Calculated properties

formula, space group, method, remark, formation energy per atom [eV per atom]
Bi2Ba2O5, No. 123, TM, -, -2.0
PtAuMoTa, No. 47, rev-vdW-DF2, -, -0.2
ordered Si0.75Ge0.25N, No. 6, r²SCAN, -, -0.7
Co3PtMn4, Im-3m, LDA, -, 0.2
AlAgCo2, No. 156, r²SCAN, -, 0.1
ZnTi2Mo, P4/mmm, HSE06, doubtful: it includes the strain energy of another functional's geometry, -0.2
ordered Hg0.8Zn0.2S0.4Se0.6, No. 44, PET-OMat-S (machine-learned potential), -, -0.3
GaAlS2, P-6m2, rVV10, -, -0.9
ScY3As3S, No. 38, r²SCAN+rVV10, doubtful: it includes the strain energy of another functional's geometry, -1.9
ordered YIn1.5Al1.5, No. 47, r²SCAN+SOC, -, -0.4
ordered Al2Sb0.5As0.5Bi, No. 82, r²SCAN, -, -0.2
BaPbMo2O8, I-4, vdW-DF-C09, -, -2.5